DFT results

crystal, symmetry, system, theory, remark, result
Cu, -, "thin film exposing the (110) face, ≈10 Å thick, Cu → Fe substitution at the outermost Cu sites", PBE, doubtful, average DOS within approximately ±0.2 eV of the Fermi level 0.642 states/eV per atom
MoSSe7W3, "P3m1, trigonal", "neutral vacant tungsten site (VW) (site 2 of 3), simulation box of 36 atoms", r2SCAN+D3(BJ), "doubtful: the moment doesn't fit the electron count, so bands are partly filled on this k-mesh", cell spin magnetic moment 0.739 μ_B; largest atomic spin magnetic moment 0.091 μ_B
PbSi2Ge3, Imm2, -, MACE-MPA-0 (machine-learned potential), -, average volume per atom 25 A^3/atom
AsIn2N (11-20), "P3m1, trigonal", 3.9 Å thick layer, PBEsol, -, ionization potential 5.2 eV
Sn2GeSe6, P-31m, "neutral Se vacancy, 27-atom cell", r2SCAN+D3(BJ), -, average displacement of first-nearest-neighbor atoms away from the defect site 0.248 Å; maximum host-atom displacement 0.313 Å
AlO4Ta (110), "I41md, tetragonal", 4.6 Å thick layer, PBE, -, CBM depth below vacuum 4.1 eV
Al2As6Ga3In, "P31m, trigonal", -, HSE06, -, calculated E_gap 1.3 eV
In, -, "thin film exposing the (001) face, ≈14 Å thick, In → Au substitution at the outermost In sites", PBEsol, -, WF 4.8 eV
CdI2-type Se2Sn, -, "freestanding sheet, layer count 3", PBE0@PBE, -, ionization potential 6.7 eV
AgCuNiSn, "Pmn21, orthorhombic", -, MACE-MPA-0 (machine-learned potential), -, average volume per atom 15 A^3/atom
Ga3As2PO12, C2, -, r2SCAN, -, calculated E_gap 4.3 eV
N2SiZn, "R3m, rhombohedral", -, PET-OMat-S (machine-learned potential), -, average volume per atom 11 A^3/atom